A surface Ru atom (bonded to 9 Ru, and to Cl of the adsorbate; 1.2 Å below the adsorbate-free surface's top heavy atom; one of 2 alike) beside the adsorbed product of the step TiCl4 → TiCl3* + Cl* on Ru(0001) with one hcp-bound O atom per four top-layer Ru atoms (2×2 periodicity) (coverage 0.99 per nm²) was studied in r²SCAN+rVV10 (remark: the product may have lower forms), where its shortest Ru-Ru bond distance equals 2.58 angstrom, its longest Ru-Ru bond distance equals 2.73 angstrom and its Ru–Cl bond length to the adsorbate equals 2.44 angstrom.